(110) 180° domain wall in orthorhombic Pca21 ZrO$_{2}$, with the tetragonal pattern kept and the polar layers shifted by half a cell
functional: r²SCAN+rVV10
average length of the bonds formed by Zr within a ferroelectric domain: 2.160 Å
average zirconium bond length at the domain wall: 2.189 Å
average bond distance around Zr in the transition state of domain-wall migration: 2.205 Å